DFT results

With optB88-vdW//rev-vdW-DF2, we obtain for the reaction Rh(acac)(cod)* → Rh(cod)* + acac* on Rh(211) precovered with 4.5 Si per nm² (1.78 nm² cell, acac: acetylacetonate, cod: 1,5-cyclooctadiene) (remark: the same calculation in rev-vdW-DF2 missed its lab check on clean surfaces' barriers; only an estimate, as no saddle converged) a transition-state energy relative to the adsorbed reactant of 0.37 eV and a transition-state level on the energy profile, with the gas-phase reactant as zero of -2.83 eV.
With r²SCAN+rVV10, we obtain for (001)-oriented polar orthorhombic HfO$_2$ (space group Pca2_1) between short-circuited titanium-terminated TiN(111) electrodes (8 cation planes thick, rock-salt TiN strained to fit the film, abrupt single-domain model, polarization counted from cubic fluorite, with 1/2 O added and 1/2 H added for each outermost cation at its top interface, polarized away from the top interface, at the interface that the polarization points away from) (remark: not checked against measurements) a surface density of contacts between the film's H and the electrode's Ti of 6.4 per nm², a d$_{min}$(H_film–Ti_electrode) of 1.85 angstrom, an average H(film)–Ti(electrode) contact distance of 1.89 angstrom, a surface density of contacts between the film's O and the electrode's Ti of 34.4 per nm², a d$_{min}$(O_film–Ti_electrode) of 2.03 angstrom and an average O(film)–Ti(electrode) contact distance of 2.17 angstrom.
Calculations on an erbium substitutional on indium in c-indium(III) oxide (C2-symmetric In site, charge +2, no free-carrier scattering, 1e20 defects/cm³, 300 K, relaxation-time approximation) with r²SCAN + T-matrix and Boltzmann transport (remark: this method missed its lab check on dopants that give free carriers; the defect's scattering is probably a little low) yield a cut-off frequency below which phonon modes account for 50% of the lattice heat conduction of 1.3 THz and a phonon mean free path at 50% cumulative thermal conductivity of 160 nm.
With r²SCAN on r²SCAN+rVV10 geometries, we obtain for an N atom (in H6NSi3; bonded to 3 Si, and to Pd of the surface) of reacted trisilylamine (split into H6NSi3 (on Pd) and 3 × H (on Pd)) on bare Pd(111) (coverage 0.95 per nm²) (remark: other products may be lower) a ground-state Bader charge of N of -2.14 e, a final-state Bader charge of N, including the core-hole charge of -1.73 e and a gain in QTAIM electron population of the adsorbate due to the core hole (exaggerates the charge transfer) of 0.93.
Calculations on an O atom (bonded to 1 In and 3 Zn; 2.51 Å from the defect) at an O vacancy with one H 2.1 Å away (charge -1; as H on metal; the missing O was bonded to 2 In and 2 Zn; the metals nearest to the vacant site are Zn at 1.7 Å, In at 2.0 Å, Zn at 2.3 Å, In at 2.6 Å and Zn at 2.6 Å) in amorphous In-Zn-O with In:Zn = 1:3 with LAK on r²SCAN geometries (remark: such values missed their lab check; a learned potential made the glass; it may ionize in a larger cell; metals trap two of the electrons, and in HSE06 such forms are almost never as stable as charge +1; the sign means little, as η is near 1) yield a ¹⁷O quadrupolar coupling constant C_Q of -2.68 MHz.
Calculations on the reaction CH3CH2I* → CH2CH2I* + H* on Ir(111) precovered with 2.9 CH2CHCH2 per nm² (1.03 nm² cell) with harmonic transition-state theory on optB88-vdW//rev-vdW-DF2 (remark: the same calculation in rev-vdW-DF2 missed its lab check on clean surfaces' barriers; the layer rearranges into a higher form than its reference, and a lower one may exist; further bonds break past the saddle) yield a log10 of the rate constant of the forward reaction in s⁻¹ at 200 °C of 9.4, a log10 of the rate constant of the forward reaction in s⁻¹ at 300 °C of 10.0, a log10 of the rate constant of the forward reaction in s⁻¹ at 400 °C of 10.5 and a log10 of the reverse reaction rate per site in s⁻¹ at unit coverages and 300 °C of 12.3.
Calculations on the complex formed by an oxygen-site vacancy and a nitrogen substitutional on oxygen in copper(I) oxide (Cu$_2$O) in Pn$\bar{3}$m, No. 224 (charge 0, Cs but nearly C2v symmetry, local vibrational mode: the highest of 3) with r²SCAN yield a fractional contribution of the defect's nitrogen atom to the kinetic energy of the mode of 0.79, a mode KE fraction on one Cu at 1.80 Å from defect N (higher of 2 values) of 0.09, a kinetic energy fraction of the mode localized on the smaller contributor of the 2 Cu neighbors at 1.80 Å from the defect N of 0.07 and a vibration angle of the defect's N atom from a ⟨110⟩ direction of 6 degrees.
With r²SCAN, we obtain for an O atom (bonded to 1 Ga and 3 Zn; 2.86 Å from the defect) at an O vacancy holding one H (charge +1; as H on metal; the missing O was bonded to 1 Ga and 2 Zn; nearest metals Zn at 2.0 Å, Ga at 2.1 Å, Zn at 2.3 Å, Ga at 2.9 Å and Ga at 3.2 Å) in amorphous Ga-Zn oxide (Ga:Zn = 1:1) (remark: such values missed their lab check; a learned potential made the glass) a ¹⁷O quadrupolar coupling constant C_Q of 3.65 MHz and an EFG asymmetry parameter η of 0.58.
With r²SCAN, we obtain for a Zn atom (bonded to 4 O; 3.84 Å from the defect) at an O vacancy holding one H (charge -1; as H on metal; the missing O was bonded to 1 In, 1 Ga and 1 Zn; nearest metals Ga at 1.8 Å, Zn at 2.5 Å, In at 2.6 Å, Zn at 3.0 Å and In at 3.5 Å) in amorphous InGaZnO_x (In/Ga/Zn molar ratio 4/2/3) (remark: not checked against measurements; a learned potential made the glass; it may ionize in a larger cell; metals trap two of the electrons, and in HSE06 such forms are almost never as stable as charge +1; without the cell's charged background, about 0.2 eV higher per unit of positive charge; with the core hole its sign may differ) an initial-state Zn 1s core-level binding energy shift relative to the Zn average in the defect-free film of -0.02 eV and an initial-state chemical shift of the Zn 1s XPS binding energy from the same atom's defect-free value of -0.10 eV.
Calculations on C on Al's site next to La on Al's site in alpha-Al2O3 in R-3c (charge -2, C1 symmetry, atom: the defect's C, with 2 O, 1 Al and 1 La as neighbours) with r²SCAN yield a single-atom spring constant k$_{max}$ along the stiffest direction with all other atoms clamped of 32.5 eV/Å², an on-site force constant along the intermediate principal axis (all other atoms fixed) of 25.2 eV/Å² and an on-site force constant along the softest direction (all other atoms fixed) of 14.2 eV/Å².
With HSE06 on r²SCAN geometries, we obtain for an O atom (bonded to 1 In and 2 Ga; 3.51 Å from the defect) at interstitial H (charge +1; as a hydroxyl; nearest metals Ga at 2.3 Å, Ga at 2.6 Å, Ga at 2.8 Å, Ga at 2.8 Å and Ga at 2.8 Å) in amorphous In-Ga-O with In:Ga = 1:5 (remark: such values missed their lab check; a learned potential made the glass) a ¹⁷O quadrupolar coupling constant C_Q of 6.43 MHz.
Calculations on the complex formed by nitrogen at a substitutional site and arsenic at a substitutional site in germanium (Ge) (at the measured lattice, charge 0, C3v symmetry, local vibrational mode: the only one, 2-fold degenerate) with r²SCAN yield a fractional contribution of the defect's nitrogen atom to the kinetic energy of the mode of 0.92, a squared amplitude of the normalized mass-weighted eigenvector on a Ge atom 1.94 Å from the defect N, largest of 3 such values of 0.03, a kinetic energy fraction of the mode localized on the 2nd largest contributor of the 3 Ge neighbors at 1.94 Å from the defect N of 0.03 and a 3rd largest fractional contribution to the mode kinetic energy among the 3 Ge neighbors 1.94 Å away from the N of the defect of 0.03.
With PBE0-D3(BJ)//ωB97X-D3(BJ), we obtain for the bimolecular oxidative-addition reaction between MoCl$_4$(g) and SiHCl$_3$(g) producing MoH(SiCl$_3$)Cl$_4$(g) (remark: the same calculation in ωB97M-V missed its lab check on transition metals' reaction enthalpies) an enthalpy of reaction at 298 K of 125.8 kJ/mol.
With rev-vdW-DF2, we obtain for the H adatom on I-precovered, Si-terminated NiSi$_2$(111) (6.9 I/nm²) (1.15 nm² cell) (remark: this method missed its lab check on clean surfaces) a formation energy referenced to gas-phase H$_2$ of -0.26 eV and a coverage-induced change in adsorption energy from the clean surface (positive if weaker) of 0.03 eV.
With RPBE//r²SCAN+rVV10, we obtain for the reaction Ta-N-H* + AlMe3 → Ta-N-AlMe2* + CH4 (next cycle's ligand exchange; following N-H* + TaCl5 → N-TaCl4* + HCl and then N-TaCl4* + NH3 → N-TaCl3(NH2)* + HCl and then N-TaCl3(NH2)* + NH3 → N-TaCl2(NH2)2* + HCl and then N-TaCl2(NH2)2* + NH3 → N-TaCl(NH2)3* + HCl and then N-TaCl(NH2)3* + NH3 → N-Ta(NH2)4* + HCl; the grafted Ta is bonded to one NH of the surface) on (0001) surface of β-Si$_3$N$_4$ covered with NH$_2$ (6.0 nm⁻²) and NH (6.0 nm⁻²) (1.50 nm² cell) (remark: r2SCAN+rVV10 missed its lab check on barriers) a ΔE‡, largest minimum-to-saddle rise of 1.32 eV, an E(TS) − E(separated reactants) of 0.65 eV and an E$_a$,rev (from adsorbed products) of 2.28 eV.
Calculations on TaI$_2$(ads) → TaI(ads) + I(ads) on Al$_3$Ta(110) (Al termination, C precoverage 9.3 nm⁻²) (1.4 nm² cell) with RPBE//rev-vdW-DF2 (remark: the layer has a lower arrangement that the search missed; the surface itself rearranges; counts from the reactant's rearranged layer; the top may be too high, as its layer is in a higher form than the reactant's; the search may have missed a lower arrangement of the layer; may include a further rebuilding of the surface) yield a coverage-induced shift of the transition-state energy from its clean-surface value, both relative to the gas phase of -2.00 eV.